Calculated properties

| Compound | Symmetry | Functional | Mean distance from Na to its 4 nearest neighbours [Å] |
|---|---|---|---|
| triclinic AgIn2NaSe3Te | P1 | hybrid DFT (HSE06) | 2.883 |
| NaAgHgGeSSe3 | P1 | DFT (r2SCAN) | 2.771 |
| orthorhombic AgNaRb2Se4Ti | C222 | DFT (r2SCAN) | 2.833 |
| orthorhombic C2KN2Na | Pmc21 | DFT (r2SCAN) | 2.475 |